## Ca₂Ir₃O₉ (Im3̄)
r²SCAN results
first-neighbor distance r(Ir–O): 1.94 angstrom
first-neighbor distance r(Ca–O): 2.43 angstrom